{"compound": "InGaZnO4 (amorphous, low density, 5.53 g/cm³)", "system": "O atom (neighbours Ga at 1.84 Å (which has 4 O), Zn at 2.05 Å (4 O), Zn at 2.14 Å (4 O), Zn at 2.21 Å (5 O)), defect-free, quenched sample 5", "method": "LAK ΔSCF on r2SCAN geometries", "remark": "not checked against measurements; a learned potential made the glass", "O 1s XPS binding energy shift vs. the mean over O atoms in the defect-free film [eV]": -0.05}